With scalar-relativistic CCSD(T), we obtain for the neon–arsenic neutral-atom pair in isolation (state: lowest found, energy reference: free atoms) (remark: not checked against measurements) an interaction potential at an internuclear distance of 2.8 Å of 0.154 eV, an interaction potential at an internuclear distance of 3 Å of 0.079 eV and an interaction potential at an internuclear distance of 3.25 Å of 0.035 eV.
With r2SCAN, we obtain for Ti2PbC MAX phase (remark: not checked against measurements) a PDOS_Ti-s(E_F)/ΣPDOS(E_F) of 1 %, a percentage Ti p character of the projected density of states at the Fermi level of 1 %, a Ti d-orbital share of the PDOS at E_F of 81 %, a PDOS_Pb-s(E_F)/ΣPDOS(E_F) of 2 %, a percentage Pb p character of the projected density of states at the Fermi level of 12 % and a Pb d-orbital share of the PDOS at E_F of 1 %.